DFT results

Q: What does r²SCAN give for an O atom (bonded to 2 In and 1 Zn at 1.89 to 2.12 Å) in amorphous mixed oxide of indium, gallium and zinc in the atomic proportions 2:1:2 (quenched structure 1, no defects) (remark: such values missed their lab check; a learned potential made the glass)?
A: The C_Q (e²qQ/h) of ¹⁷O is 5.67 MHz and the asymmetry parameter η of the electric field gradient tensor is 0.79.